Computed values

Ga-O bond-breaking step in the wet etch of Ga(OH)2(H2O)-OSi(OH)3 (cluster model of Ga silicate) by aqueous H2O2 (O-O bond retained), microsolvated by 3 extra waters, 1 mol/L etchant, metal binds the entering ligand first; ωB97M-V/SMD//B3LYP-D4 (remark: this method missed its lab check; the change with temperature is unreliable; the metal has fewer neighbors than in many solids, so may react far more easily than its film; the metal may hold too few waters; ωB97M-V's barriers on metals are below measured ones; forms with a further bridge, which can be much lower, were left out); Gibbs free energy barrier at 80 °C (largest rise from the reactants or any preceding minimum): 50.6 kJ mol⁻¹; log10(k_Eyring/s⁻¹) per bond at 80 °C with 1 mol/L etchant: 5.4
MoSi2 (molybdenum silicide) [I4/mmm], free-standing (101) nanofilm (thickness 1.19 nm), 12 atomic planes, both surfaces ending in Si 0.99 Å above the adjacent Mo plane as cut, ordered Cl overlayer adsorbed on the upper surface at a coverage of 7.4 atoms nm⁻²; DFT-r2SCAN (remark: not checked against measurements; the adsorbed atoms are so close that they probably repel and overlap); adsorption energy per Cl atom relative to ½ Cl2 (negative = bound, no ZPE): -2.44 eV
solid ScF3 [Pm-3m], etch reaction ScF3(s) + 2 CF3COOH(g) → ScF(CF3COO)2(g) + 2 HF(g); HSE06-D3(BJ)//r2SCAN+rVV10 (remark: only r2SCAN+rVV10 has a lab check's verdict); overall reaction energy per atom removed: 3.24 eV
an O vacancy holding one H in amorphous Ga-Sn oxide (Ga:Sn = 1:1), charge +1, with H bonded to Ga at 1.66 Å, Sn at 2.24 Å, and 2.42 Å from the nearest O; DFT-r2SCAN (remark: a learned potential made the glass; this method's wavenumbers just missed their lab check); highest hydrogen mode frequency, harmonic: 1559 cm⁻¹; Bader charge of the hydrogen atom: -0.46 e
rutile SnO2 [P42/mnm], In_Sn-Al_Sn pair, charge -1, spin 1/2, about Cs symmetry, nucleus: Sn with 6 O at 2.06 to 2.10 Å, 3.56 Å from the atom with the most spin; DFT-HSE06; atomic spin population (Voronoi partitioning): -0.001 electrons
H2O2 adsorbed on bare Ni(111), coverage 1.20 per nm², intact; RPBE (remark: at best metastable, as a reacted form is lower in r2SCAN+rVV10); d_min(O_ads-Ni_surf): 2.21 Å
β-Si3N4(0001) with surface densities of 6.0 nm⁻² for NH2 and 6.0 nm⁻² for NH, band of the Si-N stretch of NH2 bonded to Hf and Si (one mode per cell) at the reacting site before the step N-Hf(NH2)(NMe2)2* + NH3 → N-Hf(NH2)2(NMe2)* + HNMe2 (earlier: Hf(NMe2)4 binds at N-H and loses NMe2 as HNMe2, then NH3 replaces the grafted group's NMe2 with NH2, releasing HNMe2), in-plane cell area of 1.5 nm²; r2SCAN+rVV10 (remark: such values missed their lab check in r2SCAN+rVV10); harmonic wavenumber: 796 cm⁻¹; harmonic frequency with H replaced by D: 771 cm⁻¹
an O vacancy near the interface of Al2SiO5 on GaN(0001), 0.8 Å into the amorphous Al2SiO5 from interface 1, the Ga face, (0001), of GaN against Al2SiO5, total charge +2, reaction: H in the O vacancy + H on a nearby anion → the vacancy + H2; HSE06 + transition-state theory with a kT/h prefactor (remark: one path at one site in one model; the reactants have a lower arrangement; not checked against measurements); log10(k_forward [s⁻¹]), ZPE included, at 125 °C: -3.1; log10(k_forward [s⁻¹]), ZPE included, at 400 °C: 3.7